Calculated properties

a-SiBCN containing 8 at.% H (Si28B24N54C8H10 cell), reaction Si-N + H2 → Si-H + H-N of one molecule with one Si-N bond, at one 1.86 Å bond picked for a low transition state, with the attacked Si bonded to 3 N and 1 C, and the leaving N to 3 Si at angles of 107° and 119° to the bond / rev-vdW-DF2 on r2SCAN+rVV10 geometries (remark: the same calculation in r2SCAN+rVV10 missed its lab check on reaction energies; the glass is a bond-switching model; this glass's gap and easiest reactions may be those of defects) / reaction energy relative to the gas-phase molecule and the pristine glass (negative = exothermic) -0.47 eV